formula	case	theory	remark	result
hydroxylated α-cristobalite SiO2(101) with 4.9 single silanols per nm²	reaction O-Hf(NEtMe)3* + O3 → O-Hf(NEtMe)2(NMeCHMe-OOOH)* (oxidant's insertion; following O-H* + Hf(NEtMe)4 → O-Hf(NEtMe)3* + HNEtMe; the grafted Hf is bonded to one O and one OH of the surface), 1.63 nm² cell	transition-state theory on rev-vdW-DF2//r2SCAN+rVV10	not checked against measurements; a higher saddle may lie on the way; a spin crossing wasn't calculated; an electron probably moves on adsorption; its electronic state is in doubt; one determinant describes ozone poorly; the surface has already gained unpaired spins	log10 k_ads→TS (k in s⁻¹) at 100 °C 10.1; log10 k_ads→TS (k in s⁻¹) at 200 °C 10.7; log10 k_ads→TS (k in s⁻¹) at 300 °C 11.2; log10 k_ads→TS (k in s⁻¹) at 400 °C 11.5
clean Pt(111) surface	one impact of a neutral 6.8 eV Xe atom, incident at 30° from the normal, on a line that passes 1.24 Å from Pt at the top and 1.32 Å from Pt at the top, slab at 0 K	r2SCAN molecular dynamics	not checked against measurements; one trajectory, not a mean	outgoing kinetic energy of the scattered xenon projectile 3.37 eV; ratio of outgoing to incoming kinetic energy for scattered xenon 49.5 %; off-normal exit angle of the reflected Xe projectile 58 °; change in flight direction of the Xe projectile on reflection 92 °
Te-doped GaAs (F-43m, 8.1×10²⁰ cm⁻³, 3.7% of As sites substituted)	periodic array of neutral dopants, at the undoped r2SCAN lattice, no spin-orbit coupling	TASK on r2SCAN geometries	not checked against measurements	number of conduction-band electrons per donor 1
amorphous In-Ga-Zn oxide (In:Ga:Zn = 2:1:2)	O atom (neighbours In at 2.02 Å (which has 4 O), In at 2.08 Å (6 O), Zn at 2.14 Å (5 O)), defect-free, quenched sample 2, 1 eV broadening, energy scale calibrated to ZnO's measured peak	LAK with a full core hole on r2SCAN geometries	such values missed their lab check; a learned potential made the glass	rising-edge energy at 0.25 Mb in the O K-edge absorption spectrum 530.31 eV; O K-edge XAS centroid (528–548 eV) 538.25 eV; photon energy of the 1st of 3 absorption maxima at the oxygen K edge 532.8 eV; E_peak (O K-edge XAS, 2nd of 3 peaks) 534.5 eV; energy position of peak 3 of 3 in the O K-edge absorption spectrum 537.8 eV
the aqueous cleavage of the Si-N bond of Si(OH)3-N(SiH3)2 (a cluster model of silicon nitride) by HF2⁻	3 further explicit waters, etchant at 1 mol/L, associative path	DLPNO-CCSD(T)/CBS//B3LYP-D4 plus ωB97M-V/SMD solvation	this method missed its lab check	Gibbs free energy of association of the separated reactants into the reactant complex at 25 °C 13.9 kJ/mol; Gibbs free energy change at 25 °C from the separated reactants to transition state 1 (Si-F bond-forming step) 58.3 kJ/mol; Gibbs energy change from the separated reactants to the first intermediate (adduct) at 25 °C 30.8 kJ/mol; ΔG of TS2 vs. separated reactants (H transfer, 25 °C) 75.5 kJ/mol; free energy of intermediate 2 (an adduct) with respect to the isolated reactants at 25 °C 24.5 kJ/mol; Gibbs free energy of TS3 (Si-N bond cleavage) relative to the separated reactants at 25 °C 26.5 kJ/mol
InGaZnO4 (amorphous, low density, 5.53 g/cm³)	O atom (bonded to 1 In, 1 Ga and 1 Zn; to 2 In, 1 Ga and 1 Zn without the defect; 2.95 Å from the defect) at an O vacancy (charge 0; the missing O was bonded to 1 In and 2 Ga; nearest metals Ga at 1.6 Å, In at 1.7 Å, Ga at 2.5 Å, Zn at 3.0 Å and Ga at 3.5 Å)	r2SCAN	not checked against measurements; a learned potential made the glass; with the core hole its sign may differ	initial-state O 1s core-level binding energy shift relative to the O average in the defect-free film 0.25 eV; defect-induced initial-state shift in the O 1s binding energy of the same atom -0.08 eV
Si(001)/nitrided SiO2/HfO2 stack	O atom (bonded to 2 Si at 1.62 to 1.72 Å with an angle of 151°; 1.7 Å from the defect's centre; 0.2 Å into the amorphous SiO2 from the Si/SiO2 interface at the channel's upper face) at a Si dangling bond (backed by two Si and one O) (charge -1; at the Si/SiO2 interface at the channel's upper face) in a stack	PBEsol ΔSCF on HSE06 geometries	atoms' shifts narrowly missed their lab check; one small model of the interface	defect-induced shift in the O 1s binding energy of the same atom -0.90 eV; O 1s core-level shift in the initial-state approximation, with respect to the same atom in the absence of the defect -0.70 eV; final-state component of the O 1s CLS vs. the same atom in the defect-free cell -0.20 eV
reaction Mo(Cp)* + H* → Mo* + CpH* on Mo(321)	-	RPBE//rev-vdW-DF2	the saddle is only one stage's, and another may be higher; DFT didn't follow the whole path	reaction barrier referenced to the separately adsorbed reactants 1.34 eV